DFT results

According to DD-r2SCAN, N on O's site next to Ta on Hf's site in monoclinic HfO2 (space group P21/c) (on the O site with 4 Hf neighbours at a mean 2.20 Å, net spin 1 μB at charge -1 and 2 μB at charge -2) (remark: the pair isn't bound at some charges; the host also self-traps holes; such values missed their lab check) has a PL band width W(0 K) for hole capture by the -2 state of 0.54 eV.